GGA-PBEsol predicts that randomly placed Ga atoms on Si sites in NiSi (space group Pnma) (12.0 per 100 lattice sites, or 24% of the Si sites) (remark: a cell changed shape, which a film might not allow) has a typical spacing from one gallium atom to the closest other gallium atom of 3.15 angstrom, a typical distance d(Ga–Si) to the closest Si atom of 2.68 angstrom, a typical distance d(Ga–Ni) to the closest Ni atom of 2.35 angstrom, a typical spacing from one silicon atom to the closest other silicon atom of 2.64 angstrom, a typical distance d(Si–Ni) to the closest Ni atom of 2.27 angstrom and a typical spacing from one nickel atom to the closest other nickel atom of 2.63 angstrom.
G0W0@ωB97X-D3(BJ)//ωB97X-D3(BJ) predicts that gaseous Ni(CO)3(SMe2) (name: tricarbonyl(dimethyl sulfide)nickel) (remark: not checked against measurements) has an IE of occupied level 13, numbered from the top with degenerate levels merged of 15.7 eV, an IE of occupied level 14, numbered from the top with degenerate levels merged of 15.9 eV, an IE of occupied level 15, numbered from the top with degenerate levels merged of 16.2 eV, an IE of occupied level 16, numbered from the top with degenerate levels merged of 18.6 eV, an IE of occupied level 17, numbered from the top with degenerate levels merged of 18.8 eV and an IE of occupied level 18, numbered from the top with degenerate levels merged of 20.3 eV.
r2SCAN+rVV10 predicts that the removal of one surface atom as SnF4(g) on rutile SnO2 with 3.1 substitutions per nm² (2 F for one O) on its originally clean (110) facet (cell area 1.29 nm²) (remark: not checked against measurements; an upper bound; sensitive to the slab's thickness) has an energy cost of removal at the easiest site found, with any ligands abstracted from the surface of 6.71 eV.
r2SCAN+rVV10 predicts that a substrate-free alpha-Al2O3 film (R-3c corundum) with (0001) orientation and 7 layers of cations (Miller indices w.r.t. a = 4.8, b = 4.8, c = 13.0 Å, 2 by 2 supercell, clean, 1 Sc_Al per 78 Å², dopants in the middle of the film) (remark: not checked against measurements) has an ECN_av(Sc) of 5.7, a ⟨d_bond⟩ of Sc of 2.027 angstrom, an average Bader charge on the scandium atoms of 2.07 e and an average bond vector change in regions remote from the dopants of 0.01 angstrom.
rev-vdW-DF2 gives the reaction Ru(C6H6)(chd)* + O* → Ru(cyclo[CCHCHCHCHCH])(chd)* + OH* on Ru(10-11) (chd: 1,3-cyclohexadiene) (remark: this method missed its lab check) an activation barrier with respect to the separately adsorbed reactants of 1.35 eV.
GGA-PBEsol gives the band of the O-H stretch of OH bonded to two Al (one mode per cell) at the reacting site after the step O-SiMe3* + AlMe3 → O-AlMe2* + SiMe4 (earlier: SiMe3(NMe2) binds at O-H and loses NMe2 as HNMe2) on hydroxyl-covered (0001) face of alpha-Al2O3 with 15.3 bridged OH groups/nm² (simulation cell of 1.4 nm²) (remark: the product may have lower forms) an avg. bond length (stretching bonds) of 0.968 angstrom.
r²SCAN gives Zr on Si's site in TiSi2 (space group Cmcm) (the lowest of the inequivalent sites) a Bader charge on Zr of 0.94 e, a Zr site moment, m(Zr) of 0 μB, an Ω_rel of 14.5 Å3, a d_min(Zr-Si) of 2.68 angstrom and a d_min(Zr-Ti) of 2.72 angstrom.
DD-RSH-CAM gives a Ta interstitial in cubic zinc(II) sulfide (remark: a lower state may be missing; a charge may not be stable; a further charge may be stable; this method missed its lab check) a maximum stable charge state, q_max of 5 e.
DD-r2SCAN + one-dimensional multiphonon theory with HSE06 coupling predicts that a substitutional As impurity at the Si site adjacent to a substitutional B impurity at the C site in 4H-carborundum (on the quasi-cubic site of C and the quasi-cubic site of Si, net spin 1 μB at charge +1 and 0 μB at charge 0) (remark: the carrier changes its orbital on the way; from an extrapolated curve; near or past the s-wave limit, so it only shows fast capture; such values missed their lab check badly, and real capture can be far faster) has a direct multiphonon-emission cross section for valence-band hole capture at 300 K, q = 0 of 7.5e-14 cm².
HSE gives the oxygen vacancy (V_O) close to the interface of indium-terminated InP(001) with Al2O3 (1.1 Å into the amorphous Al2O3 from interface 1, the upper cation-terminated (001) face of InP against Al2O3, at a site bonded to 2 Al + 1 In) (remark: one site in one model) a spin-only total magnetic moment of the supercell, charge state 0 of 0.00 μB and a minimum Al-In distance across the vacancy (q = 0) of 3.60 angstrom.
r2SCAN+rVV10 gives GaMe3 adsorbed on bare Si(111), with adatoms and rest atoms (2×2) (non-dissociative adsorption, θ = 0.65 nm⁻²) (remark: this method missed its lab check; at best metastable, as a reacted form is lower in r2SCAN+rVV10) an E_ads (negative for stable adsorption) of -1.03 eV.
r2SCAN+rVV10 gives a Si DB backed by three Si atoms near the Si(001)/SiO2 interface, interface model 3 (0.8 Å into the Si from interface 2, total charge 0, reaction: Si• + NH3 → Si-NH2 + H) (remark: one path at one site in one model; the bonds that change differ from those named; the released atom ends up bonded, not free; the products have a lower arrangement; not checked against measurements) an energy of the final state with respect to the neutral dangling bond plus free NH3 of 0.19 eV.